HISS + one-dimensional multiphonon theory with HSE06 coupling predicts that chromium on the silicon site in 4H-carborundum (Si_k site, net magnetic moment 3 μB when the charge is -1 and 4 μB when it is -2) (remark: such values missed their lab check badly, and real capture can be far faster) has a σ$_{n}$ (direct multiphonon, 300 K, q = -1) of 2.6e-17 cm².
HISS + one-dimensional multiphonon theory with HSE06 coupling predicts that lithium on the hafnium site in m-hafnium dioxide (overall spin moment 1 μB when the defect charge is -2, 0 μB when it is -3) (remark: one charge is never the lowest (negative U); the host also self-traps holes; from an extrapolated curve; near or past the s-wave limit, so it only shows fast capture; such values missed their lab check badly, and real capture can be far faster) has a direct non-radiative multiphonon capture cross-section for holes at 300 K, defect initially in charge state -3 of 1.2e-12 cm².
DD-r²SCAN + one-dimensional multiphonon theory with HSE06 coupling predicts that gallium on the hafnium site in monoclinic HfZrO$_{4}$ (hafnium zirconate) (space group Pc, No. 7) (spin magnetic moments of 2 and 1 μB in charge states +1 and 0, respectively, metastable in charge state +1) (remark: the same atoms are lower as another defect; the host also self-traps holes; from an extrapolated curve; near or past the s-wave limit, so it only shows fast capture; such values missed their lab check badly, and real capture can be far faster) has a direct non-radiative multiphonon capture cross-section for holes at 300 K, defect initially in charge state 0 of 2.8e-14 cm².
HSE06 + one-dimensional multiphonon theory gives Li on Zr's site in monoclinic ZrO2 (space group P21/c) (net spin 1 μB at charge 0 and 0 μB at charge -1) (remark: the host also self-traps holes; from an extrapolated curve; near or past the s-wave limit, so it only shows fast capture; such values missed their lab check badly, and real capture can be far faster) a direct non-radiative multiphonon capture cross-section for holes at 300 K, defect initially in charge state -1 of 8.6e-13 cm², a direct non-radiative multiphonon capture cross-section for holes at 150 K, defect initially in charge state -1 of 1.7e-12 cm², a direct non-radiative multiphonon capture cross-section for holes at 450 K, defect initially in charge state -1 of 5.5e-13 cm², a C$_{p}$ (300 K, direct multiphonon capture, defect charge q = -1 before capture) of 5.5e-06 cm³/s and an apparent activation energy E$_{σ}$ for hole capture at charge -1, from the cross-section near 300 K of -0.03 eV.
r²SCAN + one-dimensional multiphonon theory with HSE06 coupling predicts that a complex of a nitrogen monovacancy and tin on the gallium site in GaN (gallium mononitride) (overall spin moment 0 μB when the defect charge is +2, 1 μB when it is +1) (remark: from an extrapolated curve; such values missed their lab check badly, and real capture can be far faster) has a σ$_{n}$ (direct multiphonon, 300 K, q = +2) of 3.3e-14 cm².
DD-r²SCAN + one-dimensional multiphonon theory with HSE06 coupling gives gold on the silicon site in beta-trisilicon tetranitride (overall spin moment 2 μB when the defect charge is +1, 1 μB when it is 0) (remark: the spin is unsure; such values missed their lab check badly, and real capture can be far faster) a direct non-radiative multiphonon capture cross-section for holes at 300 K, defect initially in charge state 0 of 2.7e-15 cm².
HISS + one-dimensional multiphonon theory with HSE06 coupling predicts that a carbon interstitial defect in beta-gallia (space group C2/m, No. 12) (spin magnetic moments of 1 and 0 μB in charge states +1 and 0, respectively, metastable in charge state +1) (remark: one charge is never the lowest (negative U); other routes probably dominate; such values missed their lab check badly, and real capture can be far faster) has a σ$_{n}$ (direct multiphonon, 300 K, q = +1) of 7.7e-17 cm².
HSE06 + one-dimensional multiphonon theory predicts that a cobalt interstitial defect in zinc-blende SiGe (space group F$\bar{4}$3m, No. 216) (ordered-alloy cell, N↑ − N↓ equivalent to 2 μB with defect charge +1 and 3 μB with defect charge 0) (remark: other routes probably dominate; such values missed their lab check badly, and real capture can be far faster) has a σ$_{n}$ (direct multiphonon, 300 K, q = +1) of 9.2e-15 cm², a σ$_{n}$ (direct multiphonon, 150 K, q = +1) of 1.2e-14 cm², a σ$_{n}$ (direct multiphonon, 450 K, q = +1) of 9.2e-15 cm², a direct multiphonon rate coefficient for electron capture at T = 300 K into the defect with initial charge q = +1 of 1.9e-07 cm³/s and an activation energy of the electron capture cross-section near 300 K, charge state +1 of 0.00 eV.
r²SCAN + one-dimensional multiphonon theory with HSE06 coupling predicts that interstitial Hf in diamond cubic Si (space group Fd-3m) (net spin 2 μB at charge +2 and 3 μB at charge +1) (remark: the spin is unsure; from an extrapolated curve; other routes probably dominate; such values missed their lab check badly, and real capture can be far faster) has a direct non-radiative multiphonon capture cross-section for holes at 300 K, defect initially in charge state +1 of 9e-18 cm².
r²SCAN + one-dimensional multiphonon theory with HSE06 coupling gives zinc on the aluminum site in AlN (aluminium nitride) (overall spin moment 2 μB when the defect charge is +1, 1 μB when it is 0) (remark: one charge would lose its carrier to a band; such values missed their lab check badly, and real capture can be far faster) a direct non-radiative multiphonon capture cross-section for holes at 300 K, defect initially in charge state 0 of 8.7e-20 cm².
HISS + one-dimensional multiphonon theory with HSE06 coupling gives rhodium on the aluminum site in α-aluminium oxide (space group R$\bar{3}$c, No. 167) (overall spin moment 1 μB when the defect charge is -3, 0 μB when it is -4) (remark: one charge is never the lowest (negative U); an unsure charge correction; the repulsion is overstated; depends on where the coupling is taken; such values missed their lab check badly, and real capture can be far faster) a σ$_{n}$ (direct multiphonon, 300 K, q = -3) of 1.5e-21 cm².
DD-r²SCAN + one-dimensional multiphonon theory with HSE06 coupling gives a lanthanum monovacancy in hexagonal lanthanum(III) oxide (overall spin moment 1 μB when the defect charge is -2, 0 μB when it is -3) (remark: one charge is never the lowest (negative U); the host also self-traps holes; from an extrapolated curve; near or past the s-wave limit, so it only shows fast capture; such values missed their lab check badly, and real capture can be far faster) a direct non-radiative multiphonon capture cross-section for holes at 300 K, defect initially in charge state -3 of 1.4e-13 cm².
HISS + one-dimensional multiphonon theory with HSE06 coupling gives Ag on Ga's site in InGaZnO4 (space group P2/m) (with its cations ordered, net spin 0 μB at charge 0 and 1 μB at charge -1) (remark: other routes probably dominate; such values missed their lab check badly, and real capture can be far faster) a direct non-radiative multiphonon capture cross-section for holes at 300 K, defect initially in charge state -1 of 2.3e-18 cm².
DD-r²SCAN + one-dimensional multiphonon theory with HSE06 coupling gives scandium on the silicon site in α-quartz silicon(IV) oxide (space group P3$_{2}$21, No. 154) (spin magnetic moments of 2 and 1 μB in charge states +1 and 0, respectively, metastable in charge state +1) (remark: the same atoms are lower as another defect; from an extrapolated curve; such values missed their lab check badly, and real capture can be far faster) a direct non-radiative multiphonon capture cross-section for holes at 300 K, defect initially in charge state 0 of 4.9e-15 cm².